{"formula": "corundum-type diindium trioxide", "sg": "R-3c, #167", "case": "+3.6% biaxial (0001) strain at constant perpendicular cell length", "measured": "unstrained In2O3 (cubic, Ia-3): electron mass = 0.3 m_e", "xc": "PBEsol", "me* [mₑ]": 0.09}
{"formula": "orthorhombic AlGaAsSb", "sg": "Pmm2, #25", "xc": "PBEsol", "lowest zone-center optical phonon frequency (negative if imaginary) [1/cm]": 62.79}
{"formula": "trigonal Si4C3Ge", "sg": "P3m1, #156", "case": "at 3 gigapascals", "xc": "GFN1-xTB (tight binding)", "volume [Å³ per atom]": 13.8}
{"formula": "monoclinic SnInAu", "sg": "Cm, #8", "case": "biaxial ε∥ = +2%, (001) plane", "xc": "MACE-MPA-0 (machine-learned potential)", "volume [Å³ per atom]": 26.0}
{"formula": "HfTa3C2As2", "sg": "P3m1", "xc": "MACE-MPA-0 (machine-learned potential)", "formation energy [eV/atom]": -0.39}
{"formula": "alpha-elemental tin", "sg": "Fd-3m, #227", "case": "biaxial ε∥ = +1%, (111) plane", "xc": "MACE-MPA-0 (machine-learned potential)", "ΔE vs. the undeformed cell [meV/atom]": 1.080, "average in-plane stress (tensile positive) [GPa]": 0.474}
{"formula": "monoclinic InScN2", "sg": "C2/m, #12", "xc": "PBEsol", "volume [Å³ per atom]": 11.9}
{"formula": "rhombohedral TaZrC2", "sg": "R-3m, #166", "case": "+2% strain applied along the [0001] axis", "xc": "MACE-MPA-0 (machine-learned potential)", "volume [Å³ per atom]": 12.1}
{"formula": "CuPt-ordered InGaAs2", "sg": "R3m, #160", "xc": "r2SCAN", "remark": "without LO-TO splitting", "top zone-centre optical mode [1/cm]": 253}
{"formula": "Hf3Mn2Cu9P7", "sg": "Amm2", "xc": "PBE", "net magnetic moment μ [μ_B/atom]": 0.00}
{"formula": "hexagonal aluminium diboride (AlB2)", "sg": "P6/mmm, #191", "measured": "formation enthalpy = -16 kcal/mol (298 K)", "xc": "LDA", "formation energy [eV/atom]": -0.07}
{"formula": "tetragonal Sn2SSe", "sg": "P4/mmm, #123", "xc": "PBEsol", "G_Hill [GPa]": 31.73, "Hill-averaged Young's modulus [GPa]": 80.49, "stiffness matrix element C11 [GPa]": 98.17, "stiffness matrix element C12 [GPa]": 62.93, "stiffness matrix element C13 [GPa]": 12.76, "stiffness matrix element C33 [GPa]": 148.3}